## GaSbTe₃, 2D slab
DFT-r2SCAN results
density of states within about 0.2 eV of the Fermi energy: 0.339 states/eV per atom

## ReSTe (P6̄m2, No. 187)
DFT (LDA) results
density of states within about 0.2 eV of the Fermi energy: 0.850 states/eV per atom
maximum atom-resolved spin moment: 0.000 μ_B

## gallium-II (I4̄3d, No. 220), uniaxial ε_[110] = +3%, ε⊥ = 0
DFT-PBE results
density of states within about 0.2 eV of the Fermi energy: 0.452 states/eV per atom
uniaxial tensile stress (negative in compression): 2.001 GPa

## Pd₃AgCuIn (P3m1, No. 156), lattice parameters set to Ni₃AgCuIn values
DFT-PBE results
density of states within about 0.2 eV of the Fermi energy: 0.314 states/eV per atom

## ordered PdGe₀.₅Si₀.₅ (Pmn2₁, No. 31)
DFT-PBEsol results
density of states within about 0.2 eV of the Fermi energy: 0.288 states/eV per atom

## CsSc₂P₂ (I4/mmm, No. 139)
DFT-PBEsol results
density of states within about 0.2 eV of the Fermi energy: 0.647 states/eV per atom

## ordered Hf₀.₂₅Zr₀.₂₅Ti₀.₅N (Cm, No. 8), +3% strain applied along the [010] axis
DFT-r2SCAN results
density of states within about 0.2 eV of the Fermi energy: 0.397 states/eV per atom

## ordered Ba₀.₅Sr₀.₅TaO₃ (Amm2, No. 38)
DFT-PBE results
density of states within about 0.2 eV of the Fermi energy: 0.243 states/eV per atom

## Zr₆MnTe₂ (P6̄2m, No. 189), +3% (101̄0) biaxial strain
DFT-PBE results
density of states within about 0.2 eV of the Fermi energy: 0.819 states/eV per atom
spin polarization near the Fermi level: -10.27 %
maximum atom-resolved spin moment: 1.762 μ_B
strain energy: 18.31 meV/atom
⟨σ∥⟩ (tension positive): 4.382 GPa

## Au₃La (Fm3̄m, No. 225)
vdW-DF-cx results
remark: doubtful
density of states within about 0.2 eV of the Fermi energy: 0.372 states/eV per atom

## Zr₂W₃N₅ (R3̄m, No. 166), lattice parameters set to Zr₂V₃N₅ values
DFT-PBE results
density of states within about 0.2 eV of the Fermi energy: 0.448 states/eV per atom

## Sr₃In (Fm3̄m, No. 225)
PW91 results
density of states within about 0.2 eV of the Fermi energy: 0.707 states/eV per atom
Fermi-surface average of vF: 3.849 10⁵ m/s

## Ti₃NbB₄ (Pm, No. 6), -3.6% (010) biaxial strain
DFT-r2SCAN results
density of states within about 0.2 eV of the Fermi energy: 0.416 states/eV per atom

## Cd2SeTe (R-3m)
DFT-PBEsol results
density of states within about 0.2 eV of the Fermi energy: 0.329 states/eV per atom
Fermi-surface average of vF: 4.579 10⁵ m/s

## tungsten triselenide (P4/nmm, No. 129)
PW91 results
remark: doubtful
density of states within about 0.2 eV of the Fermi energy: 0.208 states/eV per atom

## Li₂Zn (P6/mmm, No. 191)
WC results
density of states within about 0.2 eV of the Fermi energy: 0.383 states/eV per atom
Fermi-surface average of vF: 8.337 10⁵ m/s
C12: 16.46 GPa

## TaNbRu5Co (Immm)
DFT-PBEsol results
density of states within about 0.2 eV of the Fermi energy: 1.164 states/eV per atom

## Ti2NbN3 (I4/mmm), +1.5% biaxial strain in the (001) plane
optB88-vdW results
density of states within about 0.2 eV of the Fermi energy: 0.463 states/eV per atom

## Sn₂C (P3̄m1, No. 164)
DFT (LDA) results
density of states within about 0.2 eV of the Fermi energy: 0.547 states/eV per atom

## ordered Sr₀.₅Ca₀.₅RuO₃ (I4̄2m, No. 121)
RPBE results
density of states within about 0.2 eV of the Fermi energy: 0.440 states/eV per atom
spin polarization near the Fermi level: -51.35 %
maximum atom-resolved spin moment: 1.364 μ_B

## TiMoN₂ (P6̄m2, No. 187), +1.5% strain applied along the [0001] axis
DFT-r2SCAN results
density of states within about 0.2 eV of the Fermi energy: 0.443 states/eV per atom

## Ni₃Fe (Fm3̄m, No. 225)
BLYP results
remark: doubtful
density of states within about 0.2 eV of the Fermi energy: 0.962 states/eV per atom
spin polarization near the Fermi level: -59.80 %

## titanium disilicide (Fm3̄m, No. 225)
DFT-PBE results
density of states within about 0.2 eV of the Fermi energy: 1.076 states/eV per atom
Fermi-surface average of vF: 3.580 10⁵ m/s

## HfWCSi (R3m), +0.8% biaxial strain in the (0001) plane
DFT-r2SCAN results
density of states within about 0.2 eV of the Fermi energy: 0.207 states/eV per atom
Fermi-surface average of vF: 3.569 10⁵ m/s
strain energy: 1.326 meV/atom
⟨σ∥⟩ (tension positive): 2.187 GPa

## Al₂MnAg (P4/mmm, No. 123)
DFT (LDA) results
density of states within about 0.2 eV of the Fermi energy: 0.497 states/eV per atom
Fermi-surface average of vF: 3.804 10⁵ m/s
spin polarization near the Fermi level: -30.27 %
maximum atom-resolved spin moment: 1.866 μ_B

## ZnAl₂CGe (P3m1, No. 156)
TPSS results
density of states within about 0.2 eV of the Fermi energy: 0.425 states/eV per atom

## TlAl2 (P-3m1)
DFT-PBEsol results
density of states within about 0.2 eV of the Fermi energy: 0.422 states/eV per atom
Fermi-surface average of vF: 12.09 10⁵ m/s

## ZrRu₂N₃ (I4/mmm, No. 139)
optB88-vdW results
density of states within about 0.2 eV of the Fermi energy: 0.595 states/eV per atom
spin polarization near the Fermi level: -9.98 %
maximum atom-resolved spin moment: 0.531 μ_B

## In₃AsSb₂ (I4/mmm, No. 139)
DFT-PBE results
remark: doubtful: the k-mesh, or the interpolation on it, may be too coarse
density of states within about 0.2 eV of the Fermi energy: 0.592 states/eV per atom

## ZrMoN2 (P-6m2), +2% biaxial strain in the (10-10) plane, other dimensions held
DFT-PBEsol results
density of states within about 0.2 eV of the Fermi energy: 0.491 states/eV per atom
strain energy: 17.01 meV/atom
⟨σ∥⟩ (tension positive): 12.46 GPa

## TaNbRu2 (P4/mmm), -1.6% biaxial strain in the (001) plane
optB88-vdW results
density of states within about 0.2 eV of the Fermi energy: 0.846 states/eV per atom
Fermi-surface average of vF: 4.080 10⁵ m/s
⟨σ∥⟩ (tension positive): -4.820 GPa

## Cu₆GaSn (Pmm2, No. 25), -0.8% (001) biaxial strain
DFT-PBEsol results
remark: doubtful: the k-mesh, or the interpolation on it, may be too coarse
density of states within about 0.2 eV of the Fermi energy: 0.275 states/eV per atom